Simulation summary

With r2SCAN, we obtain for Cu_Ni in Ni2CoW (space group I4/mmm, tetragonal) (1 in 18) a cell length a of 3.498 angstrom, a lattice parameter c of 7.522 angstrom, an average distance from the impurity site to the 12 nearest atoms of 2.547 angstrom and a lattice volume change on a per-atom basis of 0.269 %.